DFT results

| Formula | Space group | Case | Method | Work function φ [eV] |
|---|---|---|---|---|
| Ti5Ni6Al | Immm | (001) surface, 6.0 Å film | DFT (PBEsol) | 3.93 |